DFT results

According to PBEsol, VHfTaC3 (P-3m1) (33% unlike-species pairs, P-3m1 ordering) has a near-Fermi-level density of states (DOS, window half-width ≈ 0.4 eV) of 0.343 states/eV per atom.

At the GW (G0W0@PBE) level, tetragonal perovskite lead titanium oxide ((110) biaxial strain, ε = -3.6%) shows a calculated minimum direct energy gap of 4.108 eV.